Computed values

| Crystal | Case | Method | Remark | Density of atomic contacts across the interface between film-side Zr and electrode-side Mo [per nm²] | min. contact length (film Zr to electrode Mo) [Å] | Mean contact distance d(Zr_film–Mo_electrode) [Å] |
|---|---|---|---|---|---|---|
| polar Pca2_1 ZrO$_{2}$(001) slab between the (110) faces of two molybdenum electrodes shorted together | 8 cation planes thick, bcc Mo strained to fit the film, abrupt single-domain model, polarization counted from cubic fluorite, with 1/2 O removed and 1/2 F added for each outermost cation at its top interface, polarized toward the top interface, at the interface that the polarization points toward | r2SCAN+rVV10 | not checked against measurements | 33.8 | 2.75 | 3.38 |